Calculated properties

r²SCAN+rVV10//rev-vdW-DF2 gives the reaction Ru(cymene)(chd)* → Ru(chd)* + cymene* on Ru(0001) (chd: 1,3-cyclohexadiene, cymene: p-cymene) (remark: the same calculation in rev-vdW-DF2 missed its lab check; the path may rise further; only an estimate, as no saddle converged) an activation energy (Ea) relative to the adsorbed reactant state of 1.08 eV and an ETS − E(gas-phase reactant) of -1.26 eV.